First-principles data

crystal & case & method & remark & result \\
\hline
wurtzite CoO(0001) with 5.7 bridging OH per nm² (a model of cobalt's native oxide) & reaction C2H5O* + H2 → EtOH + H* at a full inhibitor layer of ethanol (bound by EtOH + OH* → C2H5O* + H2O; 5.7 per nm²), 1.40 nm² cell, gas at 10 Pa & transition-state theory on rev-vdW-DF2//r2SCAN+rVV10 & r2SCAN+rVV10 missed its lab check on layers' densities and losses; the reference surface relaxed to a lower form; this method nearly closes the oxide's gap & log10 of the reverse rate constant in s⁻¹ at 250 °C 10.0; E$_{A}$ (Arrhenius) for volatile product desorption at 250 °C 0.62 eV; lg(k$_{des}$/s⁻¹) for gaseous product desorption, T = 250 °C 11.8; log10 of the reactive sticking probability at 250 °C -7.3 \\
Rh (111), bare & reaction MoO2Cl2 → MoOCl2* + O* at a full inhibitor layer of butanethiol (bound by BuSH → C4H9S* + ½ H2; 7.0 per nm²), slab cell with a surface area of 0.99 nm² & r2SCAN+rVV10 & not checked against measurements; an inhibitor lifts off the surface, over an unknown barrier; from a constrained structure, not a true saddle; includes a rearrangement of the surface; r2SCAN+rVV10's magnetism here may be an artefact; the inhibitors move aside, over an unknown barrier & transition-state energy relative to the separated reactants 4.64 eV; activation energy from the adsorbed state 5.18 eV; change in transition-state energy on inhibition, inhibited minus uninhibited, most favourable site on each surface 6.28 eV \\